Calculated properties

formula; space group; case; theory; remark; result
a-SiO2 (4.1 OH/nm²); -; "band of the bend of SiH bonded to two Cl and O (the lower in wavenumber of 2 such; one mode per cell) at the reacting site after the step O-H* + SiHCl3 → O-SiHCl2* + HCl, cell area 1.5 nm²"; r²SCAN+rVV10; "such values missed their lab check in r2SCAN+rVV10; one small patch, and a learned potential made the glass; the product may have lower forms"; harmonic wavenumber 807 cm-1
diamond cubic Si; -; O_i-B_Si associate, charge -1, C1 but nearly Cs symmetry, local vibrational mode: the highest of 5, an asymmetric Si-O-Si stretch; HSE06 at r²SCAN's lattice; -; harmonic wavenumber (64-site cell, one k-point) 1166 cm-1
baddeleyite-type HfO2; -; N_i-Si_Hf associate, charge +1, C1 symmetry, local vibrational mode: the 3rd highest of 4, mainly a stretch of O-Si; HSE06 at r²SCAN's lattice; its lab check passed, but had no case like this; harmonic wavenumber 897 cm-1
clean β-Si3N4(0001) surface; -; "band of the rock of CH3 bonded to N (mixed with the rock of CH3 bonded to C; twist of CH2 bonded to C and N; the highest in wavenumber of 3 such; one mode per cell) at the reacting site after the step Hf(NEtMe)4 → Hf(NEtMe)3* + NEtMe*, cell area 1.5 nm²"; DFT (PBEsol); "such values missed their lab check in r2SCAN+rVV10; the product may have lower forms"; harmonic wavenumber 1197 cm-1
GaN(0001) slab with its topmost Ga atoms present as 75% Ga–NH2 and 25% Ga–NH3; -; "band of the rock of NH2 bonded to Ga (mixed with the wag of NH2 bonded to Ga; the 2nd highest in wavenumber of 3 such; 4 modes per cell), cell area 1.0 nm²"; rev-vdW-DF2; the slab has an unscreened polarization field; harmonic wavenumber (intensity-weighted mean) 816 cm-1
diamond-cubic Ge; No. 227; H_i-Si_Ge associate, at the measured lattice, charge +1, C3v symmetry, local vibrational mode: the highest of 4, an asymmetric Si-H-Ge stretch; RPBE; rough, as the stretch pulls hard on its neighbours; harmonic wavenumber (64-site cell, one k-point) 1923 cm-1
saturated AlN(10-10) with one Al–NH2 bond per topmost Al and one N–H bond per topmost N; -; "band of the bend of NH bonded to three Al (the highest in wavenumber of 3 such; one mode per cell) at the reacting site after the step N-H* + HfCl4 → N-HfCl3* + HCl, cell area 0.9 nm²"; rev-vdW-DF2; the product may have lower forms; harmonic wavenumber 1073 cm-1
wurtzite ZnO; No. 186; H_i-Sn_Zn associate, charge +1, Cs symmetry, local vibrational mode: the 3rd highest of 4, a bend or wag of H across its bond to O; HSE06 at r²SCAN's lattice; -; harmonic wavenumber 845 cm-1
gaseous AsH2Br; -; name: bromoarsine; ωB97X-D3(BJ); -; "harmonic wavenumber (mode 1 of 6 in ascending order) 313 cm-1; harmonic wavenumber (mode 2 of 6 in ascending order) 738 cm-1; harmonic wavenumber (mode 3 of 6 in ascending order) 754 cm-1; harmonic wavenumber (mode 4 of 6 in ascending order) 1022 cm-1; harmonic wavenumber (mode 5 of 6 in ascending order) 2254 cm-1; harmonic wavenumber (mode 6 of 6 in ascending order) 2262 cm-1"
clean (0001) surface of ruthenium; -; band of the Hf-Cl stretch of Cl bonded to Hf (one mode per cell) at the reacting site after the step HfCl4 → HfCl3* + Cl*, cell area 1.0 nm²; DFT (PBEsol); "such values missed their lab check in r2SCAN+rVV10; the product may have lower forms"; harmonic wavenumber 368 cm-1
alpha-Al2O3; No. 167; C_O defect, charge +2, C1 symmetry, local vibrational mode: the only one; HSE06 at r²SCAN's lattice; "its lab check passed, but had no case like this; may lie within the host's longitudinal optical band"; harmonic wavenumber 942 cm-1